compound, system, theory, ZPE correction [eV]
gaseous V(OiPr)3, name: triisopropoxovanadium, ωB97X-D3(BJ), 8.051